Within DFT (r2SCAN), 6H-zinc monoselenide is found to have a highest LO frequency of the IR-active modes of 249 cm-1. As measured, ZnSe (cubic, F-43m) has a zone-centre LO phonon of 7.6 THz.

Within r2SCAN and r2SCAN+rVV10, Ge(BF₄)₂ (C2) is found to have a highest LO frequency of the IR-active modes of 1306 cm-1.

Within r2SCAN and r2SCAN+rVV10, Sr₂MgBi₂ (Cmc2₁) is found to have a highest LO frequency of the IR-active modes of 248 cm-1.

Within DFT (r2SCAN), ordered Sr₀.₅Ca₀.₅Ga₂O₄ (Imm2) is found to have a highest LO frequency of the IR-active modes of 825 cm-1.

Within r2SCAN and HSE06, NpO₂(IO₃) (Pna2₁) is found to have a highest LO frequency of the IR-active modes of 874 cm-1.

Y₃NbO₇ (C222₁) was studied in DFT (r2SCAN), where its highest LO frequency of the IR-active modes equals 863 cm-1.

Within DFT (r2SCAN), ordered ZnSn₀.₅Ge₀.₅N₂ (Pmn2₁) is found to have a highest LO frequency of the IR-active modes of 756 cm-1.

Li₃LaBi₂ (P3̄m1) was studied in DFT (r2SCAN), where its highest LO frequency of the IR-active modes equals 349 cm-1.

ZnNi₂WO₆ (R3) was studied in r2SCAN+U and HSE06, where its highest LO frequency of the IR-active modes equals 831 cm-1.

Within DFT (r2SCAN), K₂Ca₂(CO₃)₃ (R3) is found to have a highest LO frequency of the IR-active modes of 1531 cm-1.

Ru₂O₃F₃ (R3̄) was studied in PBEsol+U, where its highest LO frequency of the IR-active modes equals 870 cm-1.

AgMoO3F (P21/m) was studied in DFT (r2SCAN), where its highest LO frequency of the IR-active modes equals 1012 cm-1.

AgZn₂BO₄ (I4̄2m) was studied in DFT (r2SCAN), where its highest LO frequency of the IR-active modes equals 972 cm-1.

TiRuIrAl (F4̄3m) was studied in DFT (r2SCAN), where its highest LO frequency of the IR-active modes equals 347 cm-1.

Within r2SCAN and r2SCAN+rVV10, Sr₂MgSb₂ (Cmc2₁) is found to have a highest LO frequency of the IR-active modes of 272 cm-1.

Within r2SCAN and r2SCAN+rVV10, InSe3 (P1) is found to have a highest LO frequency of the IR-active modes of 239 cm-1.